Formula & System & Functional & Remark & Result \\
\hline
a-Y$_{2}$Si$_{2}$O$_{7}$ & one Ne atom, at one cell's bottleneck, in a ring of 2 Y, 2 Si and 4 O atoms, centred 1.53 Å from the nearest atom of the undisturbed glass, closest contact Ne to O 2.32 Å & r²SCAN+rVV10 & not checked against measurements; a learned potential made the glass; bonds of the glass change & barrier to permeation (highest point of the easiest path through the glass, relative to the free gas) 2.05 eV; barrier to diffusion (highest point of the easiest path through the glass, relative to the lowest site) 2.12 eV; zero-point correction to the barrier to permeation 0.04 eV \\
amorphous WO3 & one N2 molecule, at one cell's bottleneck, centred 3.34 Å from the nearest atom of the undisturbed glass, closest contact N to O 3.12 Å & PBE0-D3(BJ) on r²SCAN+rVV10 geometries & not checked against measurements; a learned potential made the glass; its cells are open ones, with large voids; the gas only turns or shifts at the saddle; the barrier is only a lower bound for its path; a lower path may be missing & barrier to permeation (highest point of the easiest path through the glass, relative to the free gas) -0.18 eV; barrier to diffusion (highest point of the easiest path through the glass, relative to the lowest site) 0.19 eV \\
a-GeS$_{2}$ & one NH3 molecule & rev-vdW-DF2 on r²SCAN+rVV10 geometries & not checked against measurements; a learned potential made the glass; in some cells one of the path's saddles is unconfirmed, so the barrier may be too low, or a lower path may be missing, or the barrier is only a lower bound for its path, or the top is approximate, as no saddle converged & barrier to permeation (highest point of the easiest path through the glass, relative to the free gas, median over 5 cells) 0.00 eV; barrier to diffusion (highest point of the easiest path through the glass, relative to the lowest site, median over 5 cells) 0.90 eV \\
a-Hf$_{2}$Si$_{2}$O$_{5}$N$_{2}$ & one He atom & rev-vdW-DF2 on r²SCAN+rVV10 geometries & not checked against measurements; a learned potential made the glass & barrier to permeation (highest point of the easiest path through the glass, relative to the free gas, median over 5 cells) 0.92 eV \\
a-Nb$_{2}$O$_{5}$ & one H2O molecule, at one cell's bottleneck, centred 1.93 Å from the nearest atom of the undisturbed glass, closest contact H to O 1.69 Å & r²SCAN on r²SCAN+rVV10 geometries & not checked against measurements; a learned potential made the glass; for the intact gas, which may also react with the glass & barrier to permeation (highest point of the easiest path through the glass, relative to the free gas) 0.33 eV; barrier to diffusion (highest point of the easiest path through the glass, relative to the lowest site) 1.41 eV \\
a-LaAlO$_{3}$ & one He atom, at one cell's bottleneck, in a ring of 2 Al, 2 La and 4 O atoms, centred 1.79 Å from the nearest atom of the undisturbed glass, closest contact He to O 2.08 Å & rev-vdW-DF2 on r²SCAN+rVV10 geometries & not checked against measurements; a learned potential made the glass & barrier to permeation (highest point of the easiest path through the glass, relative to the free gas) 1.07 eV; barrier to diffusion (highest point of the easiest path through the glass, relative to the lowest site) 0.92 eV \\
a-GeSe & one H2O molecule, at one cell's bottleneck, centred 2.62 Å from the nearest atom of the undisturbed glass, closest contact H to Se 2.33 Å & r²SCAN on r²SCAN+rVV10 geometries & not checked against measurements; a learned potential made the glass & barrier to permeation (highest point of the easiest path through the glass, relative to the free gas) 0.24 eV; barrier to diffusion (highest point of the easiest path through the glass, relative to the lowest site) 0.71 eV \\
a-Sc$_{2}$O$_{3}$ & one H2 molecule, at one cell's bottleneck, in a ring of 4 Sc and 4 O atoms, centred 1.71 Å from the nearest atom of the undisturbed glass, closest contact H to O 1.76 Å & r²SCAN+rVV10 & not checked against measurements; a learned potential made the glass; for the intact gas, which may also react with the glass & barrier to permeation (highest point of the easiest path through the glass, relative to the free gas) 1.80 eV; barrier to diffusion (highest point of the easiest path through the glass, relative to the lowest site) 1.32 eV; zero-point correction to the barrier to permeation 0.22 eV \\